Calculated properties

## AgYSrTe<sub>2</sub>Se (space group Cmcm), n-type carriers
HSE06 + spin-orbit coupling results
Seebeck coefficient at 600 K and a carrier concentration of 1e+18 cm⁻³: -519 μV K⁻¹
Seebeck coefficient at 600 K and a carrier concentration of 1e+19 cm⁻³: -323 μV K⁻¹
Seebeck coefficient at 600 K and a carrier concentration of 1e+20 cm⁻³: -148 μV K⁻¹
Seebeck coefficient at 600 K and a carrier concentration of 1e+21 cm⁻³: -49 μV K⁻¹

## YSb<sub>3</sub>S<sub>6</sub> (space group P2<sub>1</sub>/m), n-type carriers
r2SCAN + spin-orbit coupling results
remark: The undoped crystal's own electrons and holes change the coefficient by 10 μV/K or more up to 10¹⁸ per cm³ at 900 K, and the second set's often at heavier doping and lower temperature too. Those values hang on the gap, and on giving electrons and holes the same relaxation time. r2SCAN usually makes a gap too narrow. HSE06 gives these bands a gap of 1.49 eV
Seebeck coefficient at 600 K and a carrier concentration of 1e+18 cm⁻³: -554 μV K⁻¹
Seebeck coefficient at 600 K and a carrier concentration of 1e+19 cm⁻³: -356 μV K⁻¹
Seebeck coefficient at 600 K and a carrier concentration of 1e+20 cm⁻³: -161 μV K⁻¹
Seebeck coefficient at 600 K and a carrier concentration of 1e+21 cm⁻³: -36 μV K⁻¹

## AlInBa<sub>2</sub>O<sub>5</sub> (space group P6<sub>3</sub>/mmc), holes in the valence band
HSE06 + spin-orbit coupling results
Seebeck coefficient at 600 K and a carrier concentration of 1e+18 cm⁻³: 788 μV K⁻¹
Seebeck coefficient at 600 K and a carrier concentration of 1e+19 cm⁻³: 590 μV K⁻¹
Seebeck coefficient at 600 K and a carrier concentration of 1e+20 cm⁻³: 392 μV K⁻¹
Seebeck coefficient at 600 K and a carrier concentration of 1e+21 cm⁻³: 196 μV K⁻¹

## InBiO<sub>3</sub> (space group Pcca), n-type carriers
HSE06 + spin-orbit coupling results
Seebeck coefficient at 600 K and a carrier concentration of 1e+18 cm⁻³: -449 μV K⁻¹
Seebeck coefficient at 600 K and a carrier concentration of 1e+19 cm⁻³: -256 μV K⁻¹
Seebeck coefficient at 600 K and a carrier concentration of 1e+20 cm⁻³: -95 μV K⁻¹

## Ba<sub>2</sub>SiTe<sub>4</sub> (space group P2<sub>1</sub>/m), holes in the valence band
r2SCAN + spin-orbit coupling results
Seebeck coefficient at 600 K and a carrier concentration of 1e+18 cm⁻³: 555 μV K⁻¹
Seebeck coefficient at 600 K and a carrier concentration of 1e+19 cm⁻³: 359 μV K⁻¹
Seebeck coefficient at 600 K and a carrier concentration of 1e+20 cm⁻³: 179 μV K⁻¹
Seebeck coefficient at 600 K and a carrier concentration of 1e+21 cm⁻³: 56 μV K⁻¹

## N-Nb<sub>2</sub>O<sub>5</sub>, n-type carriers
r2SCAN + spin-orbit coupling results
Seebeck coefficient at 600 K and a carrier concentration of 1e+18 cm⁻³: -546 μV K⁻¹
Seebeck coefficient at 600 K and a carrier concentration of 1e+19 cm⁻³: -349 μV K⁻¹
Seebeck coefficient at 600 K and a carrier concentration of 1e+20 cm⁻³: -161 μV K⁻¹
Seebeck coefficient at 600 K and a carrier concentration of 1e+21 cm⁻³: -29 μV K⁻¹

## Ba2LaAg5S6 (space group C2/m), holes
r2SCAN + spin-orbit coupling results
Seebeck coefficient at 600 K and a carrier concentration of 1e+18 cm⁻³: 637 μV K⁻¹
Seebeck coefficient at 600 K and a carrier concentration of 1e+19 cm⁻³: 439 μV K⁻¹
Seebeck coefficient at 600 K and a carrier concentration of 1e+20 cm⁻³: 248 μV K⁻¹
Seebeck coefficient at 600 K and a carrier concentration of 1e+21 cm⁻³: 100 μV K⁻¹

## Ti<sub>2</sub>In<sub>2</sub>O<sub>7</sub> (space group C2/m), holes in the valence band
HSE06 + spin-orbit coupling results
Seebeck coefficient at 600 K and a carrier concentration of 1e+18 cm⁻³: 823 μV K⁻¹
Seebeck coefficient at 600 K and a carrier concentration of 1e+19 cm⁻³: 625 μV K⁻¹
Seebeck coefficient at 600 K and a carrier concentration of 1e+20 cm⁻³: 426 μV K⁻¹
Seebeck coefficient at 600 K and a carrier concentration of 1e+21 cm⁻³: 228 μV K⁻¹

## PdHfSi (space group Pnma), holes in the valence band
HSE06 + spin-orbit coupling results
Seebeck coefficient at 600 K and a carrier concentration of 1e+18 cm⁻³: -1 μV K⁻¹
Seebeck coefficient at 600 K and a carrier concentration of 1e+19 cm⁻³: 1 μV K⁻¹
Seebeck coefficient at 600 K and a carrier concentration of 1e+20 cm⁻³: 18 μV K⁻¹
Seebeck coefficient at 600 K and a carrier concentration of 1e+21 cm⁻³: 60 μV K⁻¹

## Rb2CaH4 (space group I4/mmm), electrons
r2SCAN + spin-orbit coupling results
Seebeck coefficient at 600 K and a carrier concentration of 1e+18 cm⁻³: -675 μV K⁻¹
Seebeck coefficient at 600 K and a carrier concentration of 1e+19 cm⁻³: -477 μV K⁻¹
Seebeck coefficient at 600 K and a carrier concentration of 1e+20 cm⁻³: -279 μV K⁻¹
Seebeck coefficient at 600 K and a carrier concentration of 1e+21 cm⁻³: -101 μV K⁻¹

## TiZrCa<sub>2</sub>Si<sub>2</sub>O<sub>10</sub> (space group P-1), n-type carriers
HSE06 + spin-orbit coupling results
remark: The electrons are so heavy that they may hop rather than move in bands, which the calculation assumes
Seebeck coefficient at 600 K and a carrier concentration of 1e+18 cm⁻³: -778 μV K⁻¹
Seebeck coefficient at 600 K and a carrier concentration of 1e+19 cm⁻³: -580 μV K⁻¹
Seebeck coefficient at 600 K and a carrier concentration of 1e+20 cm⁻³: -380 μV K⁻¹
Seebeck coefficient at 600 K and a carrier concentration of 1e+21 cm⁻³: -176 μV K⁻¹

## stannite ZnCu<sub>2</sub>GeS<sub>4</sub>, holes in the valence band
HSE06 + spin-orbit coupling results
Seebeck coefficient at 600 K and a carrier concentration of 1e+18 cm⁻³: 652 μV K⁻¹
Seebeck coefficient at 600 K and a carrier concentration of 1e+19 cm⁻³: 454 μV K⁻¹
Seebeck coefficient at 600 K and a carrier concentration of 1e+20 cm⁻³: 265 μV K⁻¹
Seebeck coefficient at 600 K and a carrier concentration of 1e+21 cm⁻³: 119 μV K⁻¹

## PbCdOCl2 (space group P21/c), holes
r2SCAN + spin-orbit coupling results
Seebeck coefficient at 600 K and a carrier concentration of 1e+18 cm⁻³: 731 μV K⁻¹
Seebeck coefficient at 600 K and a carrier concentration of 1e+19 cm⁻³: 533 μV K⁻¹
Seebeck coefficient at 600 K and a carrier concentration of 1e+20 cm⁻³: 336 μV K⁻¹
Seebeck coefficient at 600 K and a carrier concentration of 1e+21 cm⁻³: 147 μV K⁻¹

## PtBa<sub>6</sub>S<sub>5</sub> (space group C2/m), holes in the valence band
r2SCAN + spin-orbit coupling results
remark: The holes are so heavy that they may hop rather than move in bands, which the calculation assumes
Seebeck coefficient at 600 K and a carrier concentration of 1e+18 cm⁻³: 792 μV K⁻¹
Seebeck coefficient at 600 K and a carrier concentration of 1e+19 cm⁻³: 593 μV K⁻¹
Seebeck coefficient at 600 K and a carrier concentration of 1e+20 cm⁻³: 394 μV K⁻¹
Seebeck coefficient at 600 K and a carrier concentration of 1e+21 cm⁻³: 194 μV K⁻¹

## C<sub>6</sub>H<sub>6</sub>CdINO<sub>3</sub> (space group P-1), n-type carriers
r2SCAN + spin-orbit coupling results
remark: The electrons are so heavy that they may hop rather than move in bands, which the calculation assumes
Seebeck coefficient at 600 K and a carrier concentration of 1e+18 cm⁻³: -730 μV K⁻¹
Seebeck coefficient at 600 K and a carrier concentration of 1e+19 cm⁻³: -531 μV K⁻¹
Seebeck coefficient at 600 K and a carrier concentration of 1e+20 cm⁻³: -332 μV K⁻¹
Seebeck coefficient at 600 K and a carrier concentration of 1e+21 cm⁻³: -127 μV K⁻¹

## cubic double perovskite Sr2MgTeO6 (space group Fm-3m), holes
HSE06 + spin-orbit coupling results
Seebeck coefficient at 600 K and a carrier concentration of 1e+18 cm⁻³: 797 μV K⁻¹
Seebeck coefficient at 600 K and a carrier concentration of 1e+19 cm⁻³: 599 μV K⁻¹
Seebeck coefficient at 600 K and a carrier concentration of 1e+20 cm⁻³: 401 μV K⁻¹
Seebeck coefficient at 600 K and a carrier concentration of 1e+21 cm⁻³: 208 μV K⁻¹